Na4Zn3Ni9O16 in P-1, triclinic / r2SCAN (remark: the magnetic order is undecided) / largest atomic magnetic moment: 1.61 Bohr magnetons / lowest energy among non-FM spin configurations, referenced to FM: -55 meV per magnetic atom
ZnAu2Br4 in Ima2, orthorhombic / r2SCAN / volume per atom: 31.7 A^3/atom
Na2PdCl6 in R-3, rhombohedral / a fit to the RPA's screening (on r2SCAN's bands) / range-separation parameter of the model dielectric function: 1.21 Å⁻¹
Li2SnSe3 in Cc, monoclinic / r2SCAN+rVV10, at 0 K, by one route / spontaneous electric polarisation (P_s): 47.9 μC cm⁻²